First-principles data

Q: What does r²SCAN give for Mg3SSe2 (space group P-3m1)?
A: The cell parameter a is 3.800 Å and the c lattice constant is 9.310 Å.

Task: estimate the r²SCAN result for the (11-20) surface of AgInSn (space group P3m1) (5.2 Å film).
Answer: specific surface energy 0.45 J/m2